compound, space group, theory, E_f [eV atom⁻¹]
KAg3Se2, P-3m1, r2SCAN, -0.5
InO₈P₂Y, #119, r2SCAN, -2.8